Simulation summary

[r2SCAN meta-GGA] an O vacancy holding one H in amorphous In-Sn-Zn oxide (In:Sn:Zn = 4:1:1), charge +1, with H bonded to Zn at 1.73 Å, Zn at 1.86 Å, In at 1.88 Å, and 2.62 Å from the nearest O (remark: a learned potential made the glass; this method's wavenumbers just missed their lab check): frequency of the highest harmonic H mode = 1440 cm⁻¹, Bader charge of the hydrogen atom = -0.44 e
[r2SCAN meta-GGA] single H trapped at an O vacancy in amorphous In–Hf–O with an In:Hf cation ratio of 5:1, defect charge +1, H bridging Hf and In at 2.11 and 2.23 Å respectively, H to nearest O 2.40 Å (remark: a learned potential made the glass; this method's wavenumbers just missed their lab check): frequency of the highest harmonic H mode = 1076 cm⁻¹, Bader charge of the hydrogen atom = -0.57 e
[r2SCAN meta-GGA] an O vacancy holding one H in amorphous In-Ti oxide (In:Ti = 5:1), charge +1, with H bonded to In at 1.83 Å, In at 2.01 Å, and 2.56 Å from the nearest O (remark: a learned potential made the glass; this method's wavenumbers just missed their lab check): frequency of the highest harmonic H mode = 1444 cm⁻¹, Bader charge of the hydrogen atom = -0.44 e
[r2SCAN meta-GGA] single H trapped at an O vacancy in amorphous In–Sn–O with an In:Sn cation ratio of 5:1, +1 charge state, H–In bond lengths 1.93 Å and 2.04 Å, shortest H···O distance 2.62 Å (remark: a learned potential made the glass; this method's wavenumbers just missed their lab check): frequency of the highest harmonic H mode = 1242 cm⁻¹, Bader charge of the hydrogen atom = -0.49 e